Computed values

monoclinic Fe2Ba3Ge4O14 in No. 5 by r2SCAN+U and HSE06 -> C44 50.1 GPa, C55 47.8 GPa, C66 30.6 GPa, C15 6.5 GPa, C25 -20.9 GPa, C35 2.9 GPa